First-principles data

Crystal	Space group	Case	Functional	Remark	Result
amorphous In-Ga-Zn oxide (In:Ga:Zn = 2:3:1)	-	O atom (bonded to 1 In, 1 Ga and 1 Zn; 3.60 Å from the defect) at an O vacancy holding one H (charge +1; as H on metal; the missing O was bonded to 1 In and 2 Ga; nearest metals Ga at 1.6 Å, In at 2.5 Å, Ga at 2.8 Å, Ga at 2.8 Å and In at 3.2 Å)	r²SCAN	not checked against measurements; a learned potential made the glass; includes a lasting rearrangement of the glass; without the cell's charged background, about 0.2 eV higher per unit of positive charge; with the core hole its sign may differ	O 1s binding energy shift in the initial-state approximation, relative to the O mean in the pristine film -0.68 eV; initial-state O 1s core-level binding energy shift relative to the same atom in the defect-free structure 0.11 eV
reactant complex of the gas-phase ligand exchange Al(CH3)F2 + Al(CH3)3 → Al(CH3)2F + Al(CH3)2F	-	multiplicity = 1	PBE0-D3(BJ)//ωB97X-D3(BJ)	not checked against measurements	enthalpy minus the summed enthalpies of the isolated reactants, all at 298 K -97.0 kJ mol⁻¹
pristine AlN(10-10)	-	C atom (bonded to O and Co, and to N of the surface) of intact adsorbed CoCp(CO)2, surface coverage 1.08 nm⁻²	r²SCAN ΔSCF on r²SCAN+rVV10 geometries	not checked against measurements; less sure, as electrons probably drifted into a level that the hole pulls down	core-level C 1s binding-energy shift (relative to C bonded to O and Co in gaseous CoCp(CO)2) -0.72 eV; final-state (screening) part of the C 1s shift (relative to C bonded to O and Co in gaseous CoCp(CO)2) -1.79 eV
Ta(110) at a terrace loading of 0.8 Cl/nm²	-	etch step *TaO + *Cl → TaOCl(g) (the Ta is an adatom, and takes Cl from the terrace), in-plane supercell area: 1.23 nm2	r²SCAN+rVV10	-	Ta-Cl separation at the saddle point (bond formed in the reaction) 3.28 Å; Ta–Cl distance at the saddle point, shorter of two bonds broken by the reaction 2.52 Å; Ta-Cl distance at the transition state, a bond that the reaction breaks, longer of two 3.45 Å; ω_imag at the TS, lower bound on its absolute value 92 1/cm
Si	-	sulfur-zinc pair (S_Si–Zn_Si), +1 charge state, S = 1/2, symmetry close to Cs	r²SCAN on HSE06 geometries	probably depends on the cell's size	summed spin population Σρ(S) 0.01 electrons; summed spin population Σρ(Si) 0.90 electrons; summed spin population Σρ(Zn) 0.09 electrons
the reaction Ni(CO)4* → Ni(CO)3* + CO* on Al/Ni-terminated NiAl(110) precovered with 10.7 H per nm²	-	0.94 nm² cell	optB88-vdW//rev-vdW-DF2	the same calculation in rev-vdW-DF2 missed its lab check on clean surfaces' barriers; the layer rearranges into a higher form than its reference, and a lower one may exist; the saddle has no imaginary mode on a rigid slab	forward activation barrier from the adsorbed reactant 0.54 eV
amorphous gallium zinc oxide (1:5 Ga:Zn) with one O replaced by F	-	in place of an O atom that had two Ga neighbors at 1.82 and 1.84 Å and one Zn neighbor at 1.98 Å	DD-PBE0	a learned potential made the glass; not checked against measurements; one site in one model	Fermi level, counted upwards from the conduction band minimum, at which the ion takes two electrons and parts into a neutral O vacancy and a distant ion (charge +1) -0.09 eV
β-Ga2O3	C2/m	Hf on Ga's site next to Li on Ga's site, charge 0, spin 1/2, on the Ga site with 6 O at a mean 2.00 Å and the Ga site with 6 O at a mean 2.00 Å, about C1 symmetry, nucleus: Ga with 4 O at 1.80 to 1.88 Å, 3.3 Å from the atom with the most spin	r²SCAN on HSE06 geometries	-	nuclear quadrupole coupling constant (NQCC) of gallium-69 19.3 MHz; N↑ − N↓ in the atom's Voronoi cell -0.002 electrons
monoclinic ZrO2	P21/c	Al on Zr's site next to Cl on O's site, charge -1, spin 1/2, on the O site with 3 Zr at a mean 2.09 Å, about C1 symmetry, nucleus: Zr with 7 O at 2.03 to 2.33 Å, 3.96 Å from the atom with the most spin	r²SCAN on HSE06 geometries	hardly checked against measurements for such a metal; much of the isotropic part may be the PAW potential's error; the isotropic part is numerically unsure by about 3 MHz; the orbital term is left out, and may be large; the isotropic part lacks core polarization; in a test radical the isotropic part was over 25% off the all-electron value	⁹¹Zr Fermi contact term A_iso 5.67 MHz
bare tetragonal W2N(001), of the β-Mo2N type	-	ordered monolayer of the amine C6H7N (R-NH2 → RNH2*, R = phenyl), 3.64 molecules per nm², 2 per cell	BEEF-vdW on rev-vdW-DF2 geometries	this kind of calculation missed its lab check; such changes were mostly too negative; a ring has leant over, and binds through its carbons	WF shift vs. uncoated substrate -1.86 eV
interstitially incorporated Be in amorphous Ni60Nb40	-	inserted into the largest voids, then relaxed, average over sites	PBEsol on r²SCAN geometries	the same calculation in r2SCAN missed its lab check; a learned potential made the glass; other atoms move most in some hops; single hops understate the barrier to diffusion	migration barrier of the lowest-energy single hop, relative to its starting site 1.12 eV
missing In atom with 3 H atoms added, near the boundary of amorphous HfO2 on amorphous In2O3	-	depth in a-In2O3 = 3.0 Å, relative to interface 1	r²SCAN	one site in one model; the glass itself may hold the carrier; the same calculation in HSE06 missed its lab check	(+2/0) charge transition level above the a-In2O3 VBM 0.60 eV
vacancy-compensated Li-doped wurtzite ZnO (Li on 4.17% of cation sites, vacancies on 2.08% of O sites)	-	σ = 0, Zn46Li2O47 SQS (one configuration), homogeneous P reversal, wurtzite → h-BN-like → inverted wurtzite	r²SCAN+rVV10	not checked against measurements	barrier height for polarization switching 86.7 meV per formula unit; energy of the polarization-reversed state with respect to the starting state, for a fixed dopant arrangement 0.2 meV per formula unit; spontaneous polarization P_s (half the switched charge along c) 82.6 μC cm⁻²
reaction Ir(EtCp)(CO)2* → Ir(CO)2* + (EtCp)* on Ir(111) precovered with 5.6 CO per nm²	-	periodic surface cell of 1.61 square nanometres	RPBE//rev-vdW-DF2	it binds differently on the clean surface	TS energy shift, covered minus clean surface, gas-referenced 1.79 eV
amorphous Ga-Zn mixed oxide with a molar Ga-to-Zn ratio of 5:1	-	O atom (bonded to 2 Ga and 1 Zn; 4.00 Å from the defect) at interstitial H (charge -1; as H on metal; nearest metals Ga at 1.7 Å, Ga at 1.9 Å, Ga at 2.7 Å, Ga at 3.3 Å and Ga at 3.4 Å)	LAK on r²SCAN geometries	such values missed their lab check; a learned potential made the glass; usually not the lowest form at this charge	¹⁷O C_Q 5.77 MHz
SiC	P63mc	interstitial N at the C core of the Frank partial of vacancy type, 4H polytype, Burgers vector 1/4[0001], line along ⟨11-20⟩, fault plane (0001), lowest core structure found, one defect per 12.3 Å of line	dielectric-dependent r²SCAN hybrid on r²SCAN geometries	the same calculation in r2SCAN missed its lab check in Si; the clean core has a lower form, which was corrected for; the core shifts or is rebuilt, so it depends on the defects' spacing	dislocation binding energy with the Fermi level at the middle of the band gap, positive if attractive, defect charge 0 in the bulk and +1 at the dislocation core 4.23 eV
lone Zn adatom on an octahedrally coordinated (1T) PtSe2 monolayer	-	-	PBEsol	the same calculation in r2SCAN+rVV10 missed its lab check on metal adatoms	E_b of the adatom relative to the free atom (negative = bound) -0.367 eV
alpha-quartz GeO2	P3121	substitutional magnesium on the germanium site (Mg_Ge), charge -1, spin 1/2, about C2 symmetry, nucleus: Ge with 4 O at 1.73 to 1.74 Å, 4.43 Å from the atom with the most spin, mean of 2 alike	DD-PBE0 on HSE06 geometries	the isotropic part lacks core polarization	⁷³Ge isotropic HF parameter a 0.72 MHz; ⁷³Ge anisotropic hf coupling A_aniso (A∥ = A_iso + 2A_aniso) 0.02 MHz
protonolysis reaction Ni(CH2CHCH2)2(g) + PH3(g) → Ni(CH2CHCH2)(PH2)(g) + CH3CHCH2(g)	-	-	PW6B95-D3(BJ)//ωB97X-D3(BJ)	the same calculation in ωB97M-V missed its lab check on transition metals' reaction enthalpies	molar reaction enthalpy Δ_rH at T = 298 K 62.3 kJ mol⁻¹
amorphous mixed oxide of indium, gallium and zinc in the atomic proportions 1:3:2	-	Ga atom (bonded to 5 O; to 4 O without the defect; 3.17 Å from the defect) at an O vacancy (charge +2; the missing O was bonded to 2 Ga and 1 Zn; nearest metals Ga at 1.9 Å, Zn at 2.1 Å, Ga at 2.6 Å, Ga at 3.2 Å and Zn at 3.3 Å)	r²SCAN	not checked against measurements; a learned potential made the glass; without the cell's charged background, about 0.2 eV higher per unit of positive charge; with the core hole its sign may differ	Ga 1s binding energy shift in the initial-state approximation, relative to the Ga mean in the pristine film 0.16 eV; initial-state Ga 1s core-level binding energy shift relative to the same atom in the defect-free structure 0.11 eV
bare m-HfO2(-111) surface with HCl added (0.8 per nm²)	-	recoil ejection of HfCl from the surface, HfCl with its shared ligands kicked outward normal to the surface, its Hf bonded to 6 surface O atoms and its Cl atoms making 2 bonds to surface Hf, Hf 1.82 Å under the uppermost atom, 1.31 nm², 0 K	r²SCAN	-	average Hf-O bond length to the surface before the kick 2.14 Å; average Cl-Hf bond length to the surface before the kick 2.96 Å; Hf-Cl interatomic distance within the group, before the kick 3.31 Å; total Bader charge of the group before recoil 1.89 e; pre-kick Bader charge of the kicked Hf 2.62 e; mean Bader charge ⟨q_Hf⟩ of its bonding partners before the recoil 2.62 e
amorphous In-Ga mixed oxide with a molar In-to-Ga ratio of 1:2	-	O atom (bonded to 2 In and 1 Ga; 3.91 Å from the defect) at interstitial H (charge +1; as a hydroxyl; nearest metals Ga at 2.2 Å, Ga at 2.4 Å, Ga at 2.5 Å, In at 2.9 Å and Ga at 3.3 Å)	r²SCAN	such values missed their lab check; a learned potential made the glass	¹⁷O C_Q 3.98 MHz; η_Q 0.48
bixbyite In2O3	-	interstitial copper atom (Cu_i), q = +1	r²SCAN + T-matrix	not checked against measurements; the defect's scattering is probably a little low; a charged defect's resonance can depend on the cell's size; rough, as an atom is too loosely held to be harmonic	lowest-lying phonon scattering resonance frequency, phase-shift derived, sharp or broad 1.3 THz
substitutionally Si-doped InAlP2 (P-4m2, 1.56% of P sites, 3.4×10²⁰ cm⁻³)	-	ordered alloy, periodic dopants in charge state q = 0, undoped lattice parameters from r2SCAN, w/o SOC	TASK on r²SCAN geometries	not checked against measurements	theoretical ⟨E⟩ − E_v of the minority-spin impurity band in the bandgap 0.32 eV; theoretical bottom of the dopant-induced minority-spin band in the bandgap, referenced to the top of the valence band 0.21 eV; theoretical upper limit of the minority-spin band of impurity gap states above the valence-band maximum (VBM) 0.47 eV; minority-spin in-gap impurity band filling 1 %; fraction of the minority-spin in-gap impurity band localized on Si 19 %; contribution of the atoms neighboring Si to the minority-spin in-gap impurity band 26 %
reaction Si2H6* → SiH3SiH2* + H* on Si-terminated IrSi(011) (axes b < a < c) precovered with 4.4 PF3 per nm²	-	periodic surface cell of 1.57 square nanometres	harmonic transition-state theory on optB88-vdW//rev-vdW-DF2	the same calculation in rev-vdW-DF2 missed its lab check on clean surfaces' barriers; the saddle has no imaginary mode on a rigid slab	decadic logarithm of the forward rate coefficient in s⁻¹ at 200 °C 8.1; decadic logarithm of the forward rate coefficient in s⁻¹ at 300 °C 8.6; decadic logarithm of the forward rate coefficient in s⁻¹ at 400 °C 8.9
the third transition state in the aqueous oxidation of the Si-H bond of Si(OH)-H on an edge of a ten-atom cage cut from silicon and capped with H, as on a (100) face (a cluster model of silicon) by H2O2 with HCl	-	3 further explicit waters, etchant at 1 mol/L, its parts already together, multistep oxidation; at this point: H-O forms, Si-H breaks, O-O breaks and 2 H transfers	B3LYP-D4/C-PCM	-	d(Si–H) for the bond to the leaving group 1.558 Å; magnitude of the imaginary vibrational frequency 477 1/cm
amorphous In-Ga-Zn oxide (In:Ga:Zn = 3:2:1)	-	Zn atom (bonded to 4 O; to 5 O without the defect; 2.45 Å from the defect) at an O vacancy holding one H (charge +1; as H on metal; the missing O was bonded to 1 Ga and 3 Zn; nearest metals Ga at 1.8 Å, Zn at 2.1 Å, Zn at 2.4 Å, Zn at 2.5 Å and In at 3.2 Å)	LAK on r²SCAN geometries	such values missed their lab check; a learned potential made the glass	C_Q (e²qQ/h) of ⁶⁷Zn 26.6 MHz
α-cristobalite SiO2(101) with 4.9 single silanols per nm²	-	band of the skeletal bend at CH bonded to two C and Ir (mixed with the antisymmetric Ir-C stretch of CH bonded to two C and Ir; the lower in wavenumber of 2 such; one mode per cell) at the reacting site after the step O-H* + Ir(EtCp)(cod) → O-Ir(cod)* + EtCpH (cod = 1,5-cyclooctadiene), 1.6 nm² cell	PBEsol	such values missed their lab check in r2SCAN+rVV10; another conformer than in r2SCAN+rVV10; the product may have lower forms	vibrational frequency in the harmonic approximation 601 1/cm
one Bi atom on suspended graphene with a tetravacancy of one C and its three nearest neighbours, mono-H-terminated at all 6 rim atoms	-	-	rev-vdW-DF2 on r²SCAN+rVV10 geometries	the same calculation in r2SCAN+rVV10 missed its lab check	binding strength at the deepest site, measured from the isolated atom (positive if bound) 0.62 eV; energy relative to an adatom on the pristine sheet at its deepest site -0.44 eV
hexagonal titanium boride (TiB2)	P6/mmm	substitutional cadmium on the titanium site (Cd_Ti)	r²SCAN	not checked against measurements; may not be converged with the cell's size	heat of solution of cadmium (references: bulk Cd and bulk Ti) 6.90 eV
Sc/V co-doped orthorhombic Pbcn HfO2 with 9.38% Sc and 9.38% V on the cation sites	-	zero external stress, random alloy modelled by one Hf26Sc3V3O64 SQS	HSE06 on r²SCAN+rVV10 geometries	not checked against measurements	top of the occupied states relative to that of the polar Pca2_1 phase, anion-aligned -0.27 eV; conduction-band offset relative to the polar Pca21 phase (anion-aligned) 0.35 eV
the gas-phase ligand exchange AlH(CH3)2 + SiH4 → AlH2(CH3) + SiH3CH3	-	-	CCSD(T)//ωB97X-D3(BJ)	not checked against measurements	molar reaction enthalpy Δ_rH at T = 298 K 4.2 kJ mol⁻¹